crystal; space group; case; method; remark; theoretical lowest direct bandgap [eV]; experimental value
hexagonal KYO₂; P6₃/mmc; (112̄0) facet, slab thickness = 6.9 Å; N12-SX; -; 2.861; -
orthorhombic ordered Cd₀.₅Zn₀.₅O; Pna2₁; (100) facet, slab thickness = 5.9 Å; hybrid DFT (HSE06); -; 2.150; -
monoclinic Cs₂PbSbH; P2₁/m; (010) facet, slab thickness = 13.9 Å; hybrid DFT (HSE06); doubtful: the run may have ended in a false, metastable or unconverged electronic or spin state; 1.065; -
monoclinic BaTiO₃; C2/c; (010) facet, slab thickness = 10.8 Å; HISS+SOC; -; 5.795; bulk BaTiO3 (tetragonal, P4mm): smallest direct gap 3.13 eV (single crystal, 298 K, from k^2 extrapolation, optical absorption edge)
rhombohedral YGaSe₂; R3̄m; (112̄0) facet, slab thickness = 10.1 Å; hybrid DFT (HSE06); -; 1.514; -
HgTl4S2; P-1; (100) surface, 3.9 Å film; HISS+SOC; -; 2.040; -
monoclinic Ba₄SbBr₅; C2/m; -; hybrid DFT (HSE06); -; 2.354; -
monoclinic Hf₃PtSe₈; C2/m; sheet, 1 ML; HSE06+D3; -; 1.315; -